Calculated properties

| Formula | Space group | System | Method | Remark | Ionisation energy [eV] | experiment |
|---|---|---|---|---|---|---|
| Li2TaNbO6 | R3 | (10-10) surface, ending in 2 O over Li2TaNbO2, from the bulk band edges | DFT-r2SCAN | - | 7.5 | - |
| (101̄1)-oriented rhombohedral lanthanum chromite surface | - | outermost layer half a plane of LaO, subsurface O, from the bulk band edges | DFT-HSE06 | - | 5.0 | - |
| (0 1 0)-oriented CoCl₂·H₂O surface | Pna2₁ | outermost layer H, subsurface O, from the bulk band edges | r²SCAN+U+rVV10 | - | 7.8 | - |
| B2SeS2 | I41md | (110) surface, ending in BS over Se, from the bulk band edges | DFT-HSE06 | - | 6.0 | - |
| beta-GaS | P63/mmc | (0001) surface, ending in S over Ga, from the bulk band edges | DFT-HSE06 | - | 6.1 | GaS (P63/mmc): ionisation energy = 6.5 eV |
| (0 0 1)-oriented Si₂BP surface | I4̄2d | outermost layer half a plane of BP, subsurface 2 Si, from the bulk band edges | DFT-r2SCAN | - | 5.3 | - |
| Cs3NaMo2O8 | P-3m1 | (0001) surface, ending in half a plane of Na over Cs, from the bulk band edges | DFT-r2SCAN | - | 5.3 | - |
| (1 1 0)-oriented CdHg₂MgTe₄ surface | I4̄2m | outermost layer Hg₂Te₂, subsurface MgCdTe₂, from the bulk band edges | DFT-HSE06 | - | 5.7 | - |
| (3 1 1)-oriented half-Heusler yttrium platinum antimonide surface | - | outermost layer half a plane of Y, subsurface Pt, from the bulk band edges | DFT-r2SCAN | - | 3.5 | - |
| (2 4 1)-oriented MgCa₃Te₄ surface | Cmmm | outermost layer Ca2Te2 (out of MgCa3Te4), subsurface MgCa3Te4, from the bulk band edges | DFT-HSE06 | - | 4.7 | - |
| β-Mg2P2O7 | C2/m | (11-1) surface, ending in half a plane of O over half a plane of O and P, from the bulk band edges | DFT-r2SCAN | - | 9.3 | - |
| (0 0 1)-oriented emplectite CuBiS₂ surface | - | outermost layer S, subsurface Cu, from the bulk band edges | r²SCAN+rVV10 | - | 5.4 | - |
| Ba5(PO4)3F | P63/m | (11-20) surface, ending in half a plane of Ba4F2 over O, from the bulk band edges | DFT-r2SCAN | - | 5.4 | - |
| (0001)-oriented lanthanum fluoride selenide surface | P6₃/mmc | outermost layer half a plane of LaF, subsurface Se, from the bulk band edges | DFT-HSE06 | - | 4.6 | - |
| (0 0 1)-oriented Pr₂SiO₄CN₂ surface | P1̄ | outermost layer ON, subsurface Pr, from the bulk band edges | DFT-r2SCAN | 4f levels left out | 5.5 | - |
| (1 0 0)-oriented MnOF₂ surface | P2₁/c | outermost layer O, subsurface O, from the bulk band edges | DFT-HSE06 | - | 6.8 | - |
| (1 1 1)-oriented thulium oxide surface | Ia3̄ | outermost layer 3 O, subsurface 3 O and 3 O, from the bulk band edges | DFT-HSE06 | 4f levels left out | 7.1 | - |
| (101̄0)-oriented CoMgSrF₆ surface | P3̄1c | outermost layer half a plane of Sr₂F₄, subsurface MgCo, from the bulk band edges | DFT-HSE06 | - | 6.7 | - |
| (0 1 0)-oriented Co₃FeP₄O₁₆ surface | Pm | outermost layer 2 O, subsurface CoFeP₂O₄, from the bulk band edges | r²SCAN+U | - | 8.8 | - |
| (1 1 0)-oriented In₂Ag₂Te₃S surface | C2 | outermost layer Ag, subsurface Te, from the bulk band edges | DFT-HSE06 | - | 5.6 | - |
| (0 0 1)-oriented TbLiO₂ surface | Pnma | outermost layer Li, subsurface half a plane of O, O and Tb, from the bulk band edges | DFT-HSE06 | 4f levels left out | 5.9 | - |
| (0001)-oriented BiGeTe₃ surface | P3̄1m | outermost layer 3 Te, subsurface Ge, from the bulk band edges | DFT-HSE06 | - | 5.1 | - |
| USb2O6 | C2/m | (11-1) surface, ending in 2 O over O, from the bulk band edges | DFT-HSE06 | - | 6.6 | - |
| (1 1 0)-oriented TiZr₃Ba₄O₁₂ surface | I4mm | outermost layer half a plane of O, subsurface Ba₂ZrTiO₂, from the bulk band edges | DFT-HSE06 | - | 6.7 | - |